First-principles data

formula; symmetry; system; functional; remark; result
gas-phase dissociative ionization e⁻ + InCl2(OMe) → InCl(OMe) + Cl⁺ + 2 e⁻; -; -; PBE0-D3(BJ)//ωB97X-D3(BJ); not checked against measurements; thermodynamic energy threshold E_thr at 0 K 16.59 eV
clean (100)-oriented MgO surface; -; "C atom (bonded to 3 H and Si; one of 3 alike) of intact adsorbed SiMe3Cl, θ = 0.71 nm⁻²"; PBEsol ΔSCF on r²SCAN+rVV10 geometries; "not checked against measurements; at best metastable, as a reacted form is lower"; C 1s XPS chemical shift vs. C bonded to 3 H and one Si in gas-phase TMCS -0.80 eV
Ir; Fm-3m; interstitial He at the intrinsic stacking fault on (111); RPBE on r²SCAN geometries; not checked against measurements; E_seg at the most favorable fault site, negative for attraction to the fault -0.247 eV
Si₄O₅N₂/Si(001) stack; -; "Si atom (bonded to 1 F at 1.64 Å and 3 Si at 2.32 to 2.37 Å; bonded to the added F; 1.0 Å into the Si from the interface) at a Si dangling bond (backed by three Si, a centre of the Pb family) with added F (charge 0; 0.9 Å into the Si from the interface) in a stack"; PBEsol ΔSCF on HSE06 geometries; "atoms' shifts narrowly missed their lab check; one small model of the interface; the frozen core made Si's shifts 12% too large in test molecules"; "Si 2p CLS vs. the average BE inside defect-free Si 0.91 eV; Si 2p initial-state shift with respect to the average binding energy in the interior of the silicon without the defect 0.50 eV; core-hole relaxation contribution to the Si 2p photoelectron binding-energy shift, with zero at the mean line inside the defect-free silicon 0.41 eV"
Te-doped m-ZrO₂ (P21/c), 3.12 cat% Te; -; stress-free, Zr₃₁TeO₆₄ SQS supercell, one configuration; r²SCAN+rVV10; not checked against measurements; "shortest cell edge in the pseudocubic setting 5.141 Å; middle pseudocubic lattice parameter 5.232 Å; length of the longest pseudocubic cell edge 5.311 Å"
gas-phase dissociative electron attachment e⁻ + Ga(EtCp)Me2 → Ga(EtCp)Me⁻ (rearranged) + CH3; -; -; ωB97M-V//ωB97X-D3(BJ); not checked against measurements; thermodynamic energy threshold E_thr at 0 K 1.46 eV
fluorine-terminated rutile SnO₂(110) at 9.3 F nm⁻²; -; reaction Sn(OCH3)* + 3 F* → Sn vacancy + SnF3(OCH3)(g) at a top Sn atom (originally bonded to 5 O and 1 F), lateral cell area of 1.29 nm²; RPBE//r²SCAN+rVV10; "not checked against measurements; a state may be metastable; its electronic state is in doubt; sensitive to the slab's thickness"; energy cost of releasing the etch product from the surface into the gas phase 2.47 eV
a-SiO₂ (4.1 OH/nm²); -; "reaction O-[C4H12NSi]* + Hf(NEtMe)4 → O-Hf(NEtMe)3* + [C4H12NSi]NEtMe (Hf(NEtMe)4 = tetrakis(ethylmethylamido)hafnium) at a full inhibitor layer of bis(dimethylamino)dimethylsilane (bound by SiMe2(NMe2)2 + H* → SiC4H12N* + C2H7N; 2.1 per nm²), less one molecule per cell,, lateral cell area: 1.45 nm²"; HSE06-D3(BJ)//r²SCAN+rVV10; "not checked against measurements; one patch of a glass that a learned potential made; the reference layer relaxed to a lower form; the slab has a lower form"; "energy of the transition state with respect to the separated reactants 1.18 eV; barrier height measured from the adsorbed state 2.19 eV; reaction energy to the adsorbed products, relative to the separated reactants -0.59 eV; ΔE, separated reactants → separated products -0.11 eV"
YCoC2; Amm2; r2SCAN structure, axes a < b < c; PBEsol + Boltzmann transport with a constant relaxation time; "the same calculation in r2SCAN missed its lab check on Hall coefficients for a constant mean free path; the mean Hall coefficient's sign depends on the scattering that is assumed"; "295 K ordinary Hall coeff. (low field, B along a, − for electrons, + for holes) 5.83 ×10⁻¹⁰ m³/C; ordinary Hall effect (OHE) coefficient in a weak b-axis magnetic field at 295 K (negative for electrons) 2.19 ×10⁻¹⁰ m³/C; ordinary part of the weak-field Hall coefficient at 295 K for H//c (RH < 0 if electron-like) -7.79 ×10⁻¹⁰ m³/C; orientation-averaged normal Hall coefficient at 295 K (low field, negative for n-type conduction) 0.076 ×10⁻¹⁰ m³/C"
reaction SiHI3* → SiHI2* + I* on Si-terminated ZrSi2(021) (axes c < a < b); -; -; RPBE//rev-vdW-DF2; "no saddle, as the path falls straight to the products; the reactant is unbound in this method, so this means little; the top lies below the separated reactants or products"; forward barrier on the proposed reaction coordinate, measured from the adsorbed reactant -0.20 eV
CH₃CH* → CH₃C* + H* on the Al-terminated θ-CuAl₂(001) surface; -; -; r²SCAN+rVV10//rev-vdW-DF2; not checked against measurements; ΔE_rxn (species adsorbed separately) 0.56 eV
clean surface of InGaZnO₄ in the amorphous phase; -; "surface Zn atom (bonded to 3 O, and to Cl of the adsorbate; 1.7 Å below the adsorbate-free surface's top heavy atom) beside intact adsorbed GaCl3, θ = 0.86 nm⁻²"; r²SCAN ΔSCF on r²SCAN+rVV10 geometries; "its lab check passed, but had no case like this; one small patch, and a learned potential made the glass; partly dissociated, with a bond stretched by over 18%; its calibration, in a metal, may not carry over"; zinc 2p3/2 ionisation energy referred to the adsorbate-free surface's vacuum level after calibration against a single measured line 1027.57 eV
phosphosilicate glass with one P to eight Si (modelled as Si32P4O74); -; reaction Si-O + H2 → Si-H + H-O of one molecule with one Si-O bond, at one 1.63 Å bond picked for a low transition state, with the attacked Si bonded to 4 O, and the leaving O to 2 Si at an angle of 127° to the bond, at the transition state; r²SCAN+rVV10; the glass is a bond-switching model; "imaginary vibrational frequency with the remaining glass atoms frozen 1118 cm⁻¹; interatomic distance from the attacked Si center to the leaving-group O 1.86 Å; Si–H distance (attacked atom to the molecule's attacking atom) 1.66 Å; H(attacking)–H(transferred) distance 1.03 Å; distance between the leaving O and the transferred H 1.21 Å"
[Co(C₅H₇O₂)(H₂O)₄]2+ in water; -; "octahedral, quintet, ligand bound by 2 carbonyl O; ligand, in any protonation state: acetylacetonate"; B3LYP-D4/C-PCM with 12 explicit outer waters; a ligand is largely a radical, so the oxidation state is only formal; "mean bond length from Co to the ligand's carbonyl O 2.074 Å; mean Co–O(aqua) distance 2.115 Å; number of solute–outer water hydrogen bonds with the solute as donor 8; number of hydrogen bonds donated to the solute by outer-shell water molecules 3"
reaction Ru(dmbd)(CO)3(g) + 3 HCHO(g) → Ru(s) + CH3CCH(g) + 3 C2H4(g) + 3 CO2(g); -; dmbd: 2,3-dimethylbutadiene; ωB97M-V with measured sublimation enthalpies; this method missed its lab check; 298 K reaction enthalpy -0.88 eV
ScAl7N8; Cm; interstitial P, an ordered alloy; r²SCAN with HSE06 band edges; a lower state may be missing; "zero-phonon transition energy for hole capture by the q = -1 defect 3.66 eV; Franck-Condon shift dFC for capture of a hole by a center of charge -1 1.39 eV; emission bandwidth at room temperature for hole capture by a center of charge -1 0.70 eV"
the Si adatom on Pd/Si-terminated Fe2P-type Pd2Si(11-21); -; top atoms shifted to the lowest form found in the cut's own cell; r2SCAN meta-GGA; "not checked against measurements; the vibrations may not be converged with the k-points; the crystal distorts easily, so it may depend on the cell; may be far off, as the crystal is nearly unstable; the path runs obliquely to this direction"; hTST prefactor for jumps across [112̄] 9.8 THz
2×1 reconstruction of the clean Si(001) surface; -; "reaction Si2H6(g) → Si2H5* + H* (dissociative adsorption; Si2H5 goes to the P atom and H to the Si atom) at the two atoms of one dimer (bare Si and bare P), 2.36 nm² slab cell"; rev-vdW-DF2//r²SCAN+rVV10; not checked against measurements; "adsorption energy of the reactant before it reacts (negative values mean binding) -0.54 eV; reaction energy from separated reactants to product -1.55 eV"
the reaction NH* → H* + N* on Si-terminated tetragonal MoSi2(112); -; -; rev-vdW-DF2; -; "N-H separation at the saddle point for the dissociating bond 1.57 Å; TS imaginary mode frequency with a frozen slab (absolute value) 1226 cm⁻¹; Q_ads^TS (Bader, net) -1.87 e; ZPE difference between transition state and initial state -0.18 eV"
gaseous TeCl2; -; name: tellurium dichloride; ωB97M-V without VV10//ωB97X-D3(BJ); not checked against measurements; average static electronic dipole polarizability 10.2 Å^3
CdS; P6₃mc, no. 186; (0001) intrinsic stacking fault with ...ABABCACA... stacking, 2% biaxial compressive strain in the plane, periodic repeat of 48 Å; TASK on r²SCAN geometries; not checked against measurements; "calculated bandgap narrowing 0.019 eV; valence band maximum relative to that of the perfect crystal 0.004 eV; conduction band minimum relative to that of the pristine bulk -0.015 eV"
SiFI₃ on Si-terminated Mo₃Si(110); -; -; r²SCAN+rVV10//rev-vdW-DF2; "the same calculation in rev-vdW-DF2 missed its lab check; some starts fell apart, so it may be short-lived"; "adsorption energy E_ads (negative = bound) -2.28 eV; formation energy w.r.t. HF(g) + SiH₄(g) + HI(g) + H₂(g) -5.60 eV"
1.85 at.% As-substituted Ge (Fd-3m, impurity density 8.1×10²⁰ cm⁻³); -; periodic neutral impurities, r2SCAN lattice of the undoped host, spin-orbit coupling neglected, conduction band minimum taken at the L point; TASK on r²SCAN geometries; "the same calculation in HSE06 missed its lab check; the band edge that is followed isn't the host's outermost in this method"; calculated band gap change of the undoped host at the same electron concentration in a jellium background -0.014 eV
Σ57 (445)[1-10] symmetric tilt grain boundary in fcc Al; -; -; r2SCAN meta-GGA; -; minimum Al-Al internuclear distance 2.66 Å